formula; space group; system; theory; lattice thermal conductivity in its best direction at 300 K by the Boltzmann equation in r2SCAN [W/(m K)]; mean lattice thermal conductivity with one isotope of each element at 300 K by the Boltzmann equation in r2SCAN [W/(m K)]; share of the heat-carrying phonons' scattering that is by four-phonon collisions at 300 K by the Boltzmann equation in r2SCAN [%]; free path beyond which half of the heat is carried at 300 K by the Boltzmann equation in r2SCAN [nm]; lattice thermal conductivity along a at 300 K by the Boltzmann equation in r2SCAN [W/(m K)]; lattice thermal conductivity along b at 300 K by the Boltzmann equation in r2SCAN [W/(m K)]
Pt3CuBS5; P2221; temperature: 300; DFT-r2SCAN; 23.37; 19.20; 7.1; 160.7; 23.37; 9.01